Simulation summary

Br5 Cl1 K2 Re1 [I4mm]
functional: r2SCAN+rVV10
electron effective mass m<sub>n</sub>* (density of states): 2.4 m_e
effective density of states at the conduction band edge at 300 K: 9.6e+19 cm⁻³
energy offset of the next same-spin conduction band: 0.12 eV
m<sub>h</sub>*: 1.7 m_e
density of states effective mass of holes: 2.8 m_e
VB effective density of states at 300 K: 1.2e+20 cm⁻³

HgZnSe2 [I-42d]
functional: r2SCAN+rVV10
electron effective mass m<sub>n</sub>* (density of states): 0.051 m_e
effective density of states at the conduction band edge at 300 K: 2.9e+17 cm⁻³
ΔE to next CB: 2.21 eV
m<sub>h</sub>*: 0.62 m_e
density of states effective mass of holes: 0.94 m_e
VB effective density of states at 300 K: 2.3e+19 cm⁻³

C<sub>18</sub>H<sub>19</sub>NO<sub>2</sub> [P-1]
functional: r2SCAN+rVV10
electron effective mass m<sub>n</sub>* (density of states): 7.7 m_e
effective density of states at the conduction band edge at 300 K: 5.4e+20 cm⁻³
ΔE to next CB: 0.00 eV
m<sub>h</sub>*: 23 m_e
density of states effective mass of holes: 12 m_e
VB effective density of states at 300 K: 1.1e+21 cm⁻³

Li1 Np1 Rb2 S4 [P2/m]
functional: r2SCAN+rVV10
electron effective mass m<sub>n</sub>* (density of states): 8.1 m_e
effective density of states at the conduction band edge at 300 K: 5.8e+20 cm⁻³
energy offset of the next same-spin conduction band: 0.01 eV
m<sub>h</sub>*: 3.1 m_e
density of states effective mass of holes: 5.8 m_e
VB effective density of states at 300 K: 3.5e+20 cm⁻³

RbNaCoO3 [C2/c]
functional: r2SCAN+U
electron effective mass m<sub>n</sub>* (density of states): 4.5 m_e
effective density of states at the conduction band edge at 300 K: 2.4e+20 cm⁻³
energy offset of the next same-spin conduction band: 0.87 eV
m<sub>h</sub>*: 9.3 m_e
density of states effective mass of holes: 13 m_e
VB effective density of states at 300 K: 1.1e+21 cm⁻³

Cl6 Mn1 Np1 Tl1 [P-31c]
functional: r2SCAN+U+rVV10
electron effective mass m<sub>n</sub>* (density of states): 16 m_e
effective density of states at the conduction band edge at 300 K: 1.5e+21 cm⁻³
energy offset of the next same-spin conduction band: 0.00 eV
energy of the opposite-spin conduction band minimum above the CBM: 0.79 eV
density of states effective mass of holes: 16 m_e
VB effective density of states at 300 K: 1.6e+21 cm⁻³

Ba3 Ce1 N8 Re2 [P-3m1]
functional: r2SCAN
electron effective mass m<sub>n</sub>* (density of states): 30 m_e
effective density of states at the conduction band edge at 300 K: 4.1e+21 cm⁻³
ΔE to next CB: 0.00 eV
m<sub>h</sub>*: 1.4 m_e
density of states effective mass of holes: 3.9 m_e
VB effective density of states at 300 K: 1.9e+20 cm⁻³

Cr(N2H5)2(SO4)2 [P-1]
functional: r2SCAN+rVV10
electron effective mass m<sub>n</sub>* (density of states): 6.9 m_e
effective density of states at the conduction band edge at 300 K: 4.5e+20 cm⁻³
energy offset of the next same-spin conduction band: 0.82 eV
density of states effective mass of holes: 20 m_e
VB effective density of states at 300 K: 2.2e+21 cm⁻³
splitting between the top valence band and the next same-spin band: 0.96 eV

CsZnPS4 [P21/m]
functional: r2SCAN+rVV10
electron effective mass m<sub>n</sub>* (density of states): 2.7 m_e
effective density of states at the conduction band edge at 300 K: 1.1e+20 cm⁻³
ΔE to next CB: 0.18 eV
m<sub>h</sub>*: 1.5 m_e
density of states effective mass of holes: 1.7 m_e
VB effective density of states at 300 K: 5.4e+19 cm⁻³

Cs2 Pa1 Se6 Y2 [C2/m]
functional: r2SCAN+rVV10
electron effective mass m<sub>n</sub>* (density of states): 1.9 m_e
effective density of states at the conduction band edge at 300 K: 6.8e+19 cm⁻³
energy offset of the next same-spin conduction band: 0.00 eV
energy of the opposite-spin conduction band minimum above the CBM: 0.10 eV
density of states effective mass of holes: 14 m_e
VB effective density of states at 300 K: 1.3e+21 cm⁻³

C15H13NO3 [P-1]
functional: r2SCAN+rVV10
electron effective mass m<sub>n</sub>* (density of states): 5.6 m_e
effective density of states at the conduction band edge at 300 K: 3.3e+20 cm⁻³
ΔE to next CB: 0.11 eV
m<sub>h</sub>*: 4.1 m_e
density of states effective mass of holes: 4.4 m_e
VB effective density of states at 300 K: 2.3e+20 cm⁻³

Cd1 Te3 Zn2 [Cc]
functional: r2SCAN+rVV10
electron effective mass m<sub>n</sub>* (density of states): 0.11 m_e
effective density of states at the conduction band edge at 300 K: 8.9e+17 cm⁻³
ΔE to next CB: 0.51 eV
m<sub>h</sub>*: 0.54 m_e
density of states effective mass of holes: 1.4 m_e
VB effective density of states at 300 K: 4.2e+19 cm⁻³

K(UO<sub>2</sub>)<sub>2</sub>(C<sub>2</sub>O<sub>4</sub>)<sub>2</sub>(OH)·2H<sub>2</sub>O [P2<sub>1</sub>/m]
functional: r2SCAN+U
electron effective mass m<sub>n</sub>* (density of states): 40 m_e
effective density of states at the conduction band edge at 300 K: 6.3e+21 cm⁻³
ΔE to next CB: 0.00 eV
m<sub>h</sub>*: 3.3 m_e
density of states effective mass of holes: 4.7 m_e
VB effective density of states at 300 K: 2.6e+20 cm⁻³

Cs2 H6 K3 Rb1 [C2/m]
functional: r2SCAN+rVV10
electron effective mass m<sub>n</sub>* (density of states): 1.1 m_e
effective density of states at the conduction band edge at 300 K: 2.8e+19 cm⁻³
ΔE to next CB: 0.29 eV
m<sub>h</sub>*: 1.1 m_e
density of states effective mass of holes: 1.3 m_e
VB effective density of states at 300 K: 3.9e+19 cm⁻³

C<sub>15</sub>H<sub>19</sub>NO<sub>4</sub>S [P2<sub>1</sub>]
functional: r2SCAN+rVV10
electron effective mass m<sub>n</sub>* (density of states): 10 m_e
effective density of states at the conduction band edge at 300 K: 8.5e+20 cm⁻³
ΔE to next CB: 0.00 eV
m<sub>h</sub>*: 12 m_e
density of states effective mass of holes: 7.6 m_e
VB effective density of states at 300 K: 5.2e+20 cm⁻³

C<sub>16</sub>H<sub>15</sub>N<sub>3</sub>S<sub>2</sub> [P-1]
functional: r2SCAN+rVV10
electron effective mass m<sub>n</sub>* (density of states): 3.9 m_e
effective density of states at the conduction band edge at 300 K: 1.9e+20 cm⁻³
ΔE to next CB: 0.03 eV
m<sub>h</sub>*: 5.9 m_e
density of states effective mass of holes: 6.9 m_e
VB effective density of states at 300 K: 4.5e+20 cm⁻³